DFT results

Ga2STi4 [C2/m, no. 12], in the unit cell of Zr4Ga2S | r²SCAN | mean density of states in a window of roughly ±0.2 eV centred on E_F: 0.950 states/eV per atom
CaCoZn3 [Pm-3m, no. 221] | r²SCAN | mean density of states in a window of roughly ±0.2 eV centred on E_F: 0.383 states/eV per atom
AgCoTi4 [P4/mmm, no. 123] | PBEsol+SOC | mean density of states in a window of roughly ±0.2 eV centred on E_F: 0.675 states/eV per atom | maximum site-projected spin moment: 0.429 Bohr magnetons | maximum absolute local orbital moment: 0.015 Bohr magnetons
NiPt2 [P-3m1, no. 164] | HSE | mean density of states in a window of roughly ±0.2 eV centred on E_F: 0.343 states/eV per atom | spin polarization near the Fermi level: -23.16 % | maximum site-projected spin moment: 1.408 Bohr magnetons
Fe2Ge3Nb2Sc2Si [Cm, no. 8], (100) biaxial strain, ε = -1.5% | SG4 | mean density of states in a window of roughly ±0.2 eV centred on E_F: 0.699 states/eV per atom
FeGaPt2 [I4/mmm, no. 139], +1% strain applied along the [001] axis | WC | mean density of states in a window of roughly ±0.2 eV centred on E_F: 0.703 states/eV per atom | mean Fermi speed: 3.365 10⁵ m/s | spin polarization near the Fermi level: -63.43 % | maximum site-projected spin moment: 2.849 Bohr magnetons | strain energy per atom: 0.600 meV per atom | σ (uniaxial, tension positive): 1.672 GPa
PSc4Se3 [I4/mmm, no. 139], in the unit cell of Sc4AsSe3 | r²SCAN | mean density of states in a window of roughly ±0.2 eV centred on E_F: 0.432 states/eV per atom | Voigt–Reuss–Hill shear modulus: 51.09 GPa | E_VRH: 126.7 GPa | C11: 192.0 GPa | C12: 29.62 GPa | C13: 31.98 GPa
AlCoCuNi [P4mm, no. 99] | r2SCAN+rVV10 | mean density of states in a window of roughly ±0.2 eV centred on E_F: 0.655 states/eV per atom | mean Fermi speed: 3.196 10⁵ m/s | spin polarization near the Fermi level: -44.02 % | maximum site-projected spin moment: 1.856 Bohr magnetons
BaLuMn2O6 [P4/mmm, no. 123] | HSE | mean density of states in a window of roughly ±0.2 eV centred on E_F: 0.084 states/eV per atom | spin polarization near the Fermi level: 100 % | maximum site-projected spin moment: 3.022 Bohr magnetons
Ga4MgSr [P-6m2, no. 187] | LDA | mean density of states in a window of roughly ±0.2 eV centred on E_F: 0.254 states/eV per atom
GdNi2P2 [I4/mmm, no. 139], [100] axis strained by +1.6%, remaining dimensions unchanged | EV93 | mean density of states in a window of roughly ±0.2 eV centred on E_F: 0.339 states/eV per atom | spin polarization near the Fermi level: -0.02 % | maximum site-projected spin moment: 6.744 Bohr magnetons
In2LaPt [Cmcm, no. 63] | BEEF-vdW | mean density of states in a window of roughly ±0.2 eV centred on E_F: 0.681 states/eV per atom
Mg2RuIn [P63/mmc] | LDA | mean density of states in a window of roughly ±0.2 eV centred on E_F: 0.526 states/eV per atom
NiRu5W2 [Amm2, no. 38] | r2SCAN+rVV10 | mean density of states in a window of roughly ±0.2 eV centred on E_F: 0.631 states/eV per atom
NiSi [Pmmn] | HSEsol | mean density of states in a window of roughly ±0.2 eV centred on E_F: 0.188 states/eV per atom | mean Fermi speed: 8.351 10⁵ m/s
GeMnZr [I4/mmm, no. 139] | BEEF-vdW | mean density of states in a window of roughly ±0.2 eV centred on E_F: 0.736 states/eV per atom | spin polarization near the Fermi level: 5.35 % | maximum site-projected spin moment: 2.171 Bohr magnetons